Calculated properties

SnZnSe2 (tin zinc selenide) (Pmmn), neutral H_i center, 32-atom host supercell | PBEsol | computed E_LUMO − E_HOMO: 0.000 eV
CaSb7Te6 (Pm), small pair separation | HSE06 | computed E_LUMO − E_HOMO: 0.000 eV
stannite-type copper cadmium tin sulfide, Ru_Sn center, 1-in-4 replacement | optPBE-vdW | computed E_LUMO − E_HOMO: 0.141 eV
ordered InP0.75As0.125Sb0.125 (Pm), neutral In_i center, 32-atom host supercell | HSE06 | computed E_LUMO − E_HOMO: 0.000 eV